Computed values

At the PET-OMat-S (machine-learned potential) level, TiNb<sub>3</sub>CN<sub>3</sub> (P4/mmm) (remark: without LO-TO splitting) shows a maximum zone-center phonon frequency (no LO-TO splitting) of 553 cm-1. At the DFT-PBEsol level, MoReS<sub>2</sub>Te<sub>2</sub> (Imm2) (+2% biaxial strain in the (001) plane) shows an electronic density of states near the Fermi level (within about 0.4 eV) of 0.400 states/eV per atom, a strain energy E<sub>s</sub> of 3.439 meV/atom and an average in-plane stress (σ<sub>xx</sub> + σ<sub>yy</sub>)/2 (tensile > 0) of 1.105 GPa. At the DFT-PBEsol level, Cu<sub>4</sub>In<sub>3</sub>GaO<sub>8</sub> (P2/m) shows a V/N of 13.0 A^3/atom. At the DFT (LDA) level, HfMoSi (Pnma) (+3.38% shear strain between [100] and [010]) shows an electronic density of states near the Fermi level (within about 0.4 eV) of 0.439 states/eV per atom. At the DFT-PBEsol level, CaS<sub>3</sub> (Pmm2) (at 0.5 GPa) (remark: doubtful: the k-mesh, or the interpolation on it, may be too coarse) shows a V/N of 20.6 A^3/atom. According to DFT-r2SCAN, HfZrSe4 (R-3m) (at 6 GPa) has a V/N of 20.7 A^3/atom. According to DFT-PBEsol, Mn<sub>3</sub>Co<sub>3</sub>GaSn (P4mm) has a V/N of 12.4 A^3/atom. According to DFT-r2SCAN, CaFeH<sub>3</sub> (Pm-3m) has a largest local spin magnetic moment μ<sub>spin</sub> of 1.111 Bohr magnetons. At the PET-OMat-S (machine-learned potential) level, RuCoVSi<sub>6</sub> (P3m1) shows a lowest optical phonon frequency at Γ (imaginary shown as negative) of 110.2 cm-1. According to rSCAN, BaMn<sub>2</sub>As<sub>2</sub> (I4/mmm) (spins ferromagnetic) has a net magnetic moment μ of 1.35 μB/atom. At the DFT-PBEsol level, KBiZr<sub>2</sub>O<sub>6</sub> (P4/mmm) shows a V/N of 13.9 A^3/atom. According to DFT (LDA), ScBN<sub>2</sub> (Pna2<sub>1</sub>) has an electron band mass of 0.90 mₑ. At the DFT-r2SCAN level, HfWTi<sub>3</sub>C<sub>5</sub> (R3m) shows a calculated energy band gap of 0.00 eV. According to DFT-r2SCAN, ordered In<sub>0.75</sub>Ga<sub>0.25</sub>As (R3m) (+1.6% biaxial strain in the (0001) plane) has a V/N of 27.7 A^3/atom. At the HSE06@PBE level, In6P5As (C222) (-2.4% biaxial strain in the (001) plane) shows a calculated direct band gap of 0.912 eV. According to DFT-PBE, Li2ScAlO4 (P-3m1) has a harmonic mean of the directional hole effective masses of 1.118 mₑ. According to SCAN, Mo<sub>3</sub>Ag (Pm-3n) has an electronic density of states near the Fermi level (within about 0.2 eV) of 0.694 states/eV per atom. At the vdW-DF2 level, SiWO<sub>5</sub> (I4mm) (at 3 GPa) shows a V/N of 15.2 A^3/atom. According to DFT-PBEsol, MgSe<sub>2</sub> (P6<sub>3</sub>/mmc) has an electronic density of states near the Fermi level (within about 0.2 eV) of 0.131 states/eV per atom. According to DFT-HSE06, Sc<sub>2</sub>In<sub>3</sub>GaN<sub>6</sub> (Cm) has a calculated energy band gap of 2.22 eV. According to PW91, CoSe (P6<sub>3</sub>/mmc) (at 4 GPa) has an electronic density of states near the Fermi level (within about 0.2 eV) of 0.864 states/eV per atom and an avg. Fermi velocity v<sub>F</sub> of 3.293 10⁵ m/s. According to DFT-r2SCAN, LaAg2 (P6/mmm) (on the lattice of LaCu2) has a nearest-neighbor distance averaged over all atoms of 2.705 Å and an average Ag-site bond length (3 nearest neighbors) of 2.485 Å. According to GFN1-xTB (tight binding), willemite-II Si<sub>3</sub>N<sub>4</sub> (-1.2% biaxial strain in the (111) plane) has a strain energy E<sub>s</sub> of 4.105 meV/atom and an average in-plane stress (σ<sub>xx</sub> + σ<sub>yy</sub>)/2 (tensile > 0) of -5.340 GPa. At the GFN1-xTB (tight binding) level, inverse spinel MgGa<sub>2</sub>O<sub>4</sub> (Imma) (-1.6% uniaxial strain along [010]) shows a strain energy E<sub>s</sub> of 1.260 meV/atom and a uniaxial stress σ (positive in tension) of -2.419 GPa.